First-principles data

| Crystal | Space group | Case | Method | Remark | Length of the most stretched Pt–Pt bond at 0% shear strain [Å] | Length of the most stretched Pt–Pt bond at 1.4% shear strain [Å] | Length of the most stretched Pt–Pt bond at 2.4% shear strain [Å] | Length of the most stretched Pt–Pt bond at 3% shear strain [Å] | Length of the most stretched Pt–Pt bond at 3.5% shear strain [Å] | Length of the most stretched Pt–Pt bond at 4.4% shear strain [Å] |
|---|---|---|---|---|---|---|---|---|---|---|
| Pt | Fm-3m, #225 | fully relaxed (111)[1-10] shear deformation | r2SCAN | a lower, probably false magnetic state was set aside | 2.786 | 2.804 | 2.820 | 2.830 | 2.839 | 2.858 |